First-principles data

When a neutral hafnium vacancy (V_Hf) (site 1 of 3) in Hf5ZrC6 in C2/m, #12 (24 atoms per supercell, pure elements as reference) is calculated with PET-OMAD-S (machine-learned potential), the formation energy is 9.64 eV.
We ran r²SCAN on Se substituting for P in Pd5InP in P4/mmm (1 in 4) and found that its density of states within about 0.4 eV of the Fermi level is 0.250 states/eV per atom.
We ran LDA on a free-standing 2D crystal of SnPt3S2Se6 and found that its energy of mixing from Pt2SSe3 and Sn2SSe3 as such sheets is -19.2 meV/atom.
We ran GGA-PBE on a gallium-on-aluminum substitution (Ga_Al) in fluorite-type platinum dialuminide (1/16 substitution) and found that its density of states within about 0.4 eV of the Fermi level is 0.393 states/eV per atom.
When the (11-20) surface of ZrWC2 in P-6m2 (9.1 Å film) is calculated with GGA-PBEsol, the density of states within about 0.2 eV of the Fermi level is 0.622 states/eV per atom.
We ran GGA-PBEsol on BaSrZr2O6 in R3m, #160 and found that its electron effective mass is 0.58 m_e.
When a (100)-oriented surface of boron thiophosphate in I-4, #82 (d_slab = 10.6 Å) is calculated with LDA (remark: doubtful: it includes the strain energy of another functional's geometry), the surface energy is 0.80 J/m2.
When the (010) surface of Cu2SnS3 in Cc (5.7 Å film) is calculated with GGA-PBEsol, the surface energy is 0.49 J/m2.
We ran LDA on a bismuth-on-germanium substitution (Bi_Ge) in GeSiO4 in P2_12_12, #18 (1/4 substitution) (remark: doubtful) and found that its net spin moment of the cell is 0.005 μB and its largest spin moment on one atom is 0.001 μB.
When Br substituting for Cl in rock-salt NaCl in Fm-3m (1 in 16) is calculated with r²SCAN, the lattice constant a is 5.608 Å, the mean distance from the doped site to its 6 nearest neighbours is 2.868 Å and the change in volume per atom is 1.224 %.
We ran GGA-PBE on a (010)-oriented surface of LiAuAsCl in Pmmn, #59 (d_slab = 14.3 Å) and found that its density of states within about 0.2 eV of the Fermi level is 0.157 states/eV per atom.
We ran GGA-PBEsol on Co3Ag in Pm-3m and found that its volume is 12.1 Å³/atom.